According to PBEsol, perovskite PbTiO3 ((110) film at -2% biaxial strain, space group Pm, pseudocubic axes a ≤ b) (remark: not checked against measurements) has a lattice parameter a of 3.885 Å, a lattice constant b of 4.048 Å, a cell length c of 3.911 Å, a unit-cell volume per formula unit (V/Z) of 61.48 Å^3, a mean octahedron–anion–octahedron bond angle of 168.2 ° and a largest departure of a unit-cell angle from 90° of 1.6 °.
At the HSE06 level, interstitial potassium near the Si(001)/SiO2 interface (model 2) (0.4 Å into the amorphous SiO2 from interface 1, bonded to 6 O at charge +1, Fermi level at the VBM of Si, against bcc K) (remark: one site in one model; a hybrid's energy for a metal is a doubtful reference; not checked against measurements) shows a ΔHf (q = +1) of -2.04 eV.